First-principles data

| formula | symmetry | case | functional | remark | Si-29 contact hyperfine constant [MHz] | A_dip(²⁹Si) (A∥ = A_iso + 2A_dip) [MHz] |
|---|---|---|---|---|---|---|
| diamond cubic Si | Fd-3m | Cu on Si's site, charge -2, spin 1/2, about Cs symmetry, nucleus: Si with 4 Si at 2.36 Å, 7.54 Å from the atom with the most spin, mean of 2 alike | HSE06 | the isotropic part lacks core polarization | -17.4 | -2.42 |
| 4H-SiC | - | P-F pair (P_{Si}–F_{C}), 4H polytype, charge +1, spin 1/2, on the hexagonal site of Si and the quasi-cubic site of C, about C1 symmetry, nucleus: Si with 4 C at 1.88 to 1.89 Å, 2.94 Å from the atom with the most spin | r2SCAN on HSE06 geometries | the isotropic part lacks core polarization | -38.5 | -2.60 |